Simulation summary

La2TaNbSe8 (C2) was studied in PET-OMAD-S (machine-learned potential), where its minimum optical phonon frequency ω_min at the Γ point (imaginary modes negative) equals 28.85 cm^-1. SrMg2AsP (P3m1, trigonal) (superlattice, 3/3 stacking) was studied in B1WC, where its computed bandgap energy equals 2.05 eV. ordered HgGe0.5Si0.5As2 (I-4, tetragonal) (uniaxial [001] strain of -1%) was studied in DFT-HSE06, where its E_strain equals 0.457 meV per atom and its σ_uniaxial (tensile > 0) equals -0.580 GPa. Within DFT-r2SCAN, zinc telluride (ZnTe) (uniaxial [001] strain of -1.2%) is found to have a mass per unit volume of 5.632 g/cm3, a ⟨d_NN⟩ of 2.644 Å, a d_min(Te–first shell) of 2.644 Å, a longest Te–neighbour distance in the first coordination sphere of 2.644 Å and an avg. transverse strain ε_T of 0.433 %. In the lab, unstrained ZnTe (zincblende, F-43m) shows a density of 5.65 g/cm³ (300 K).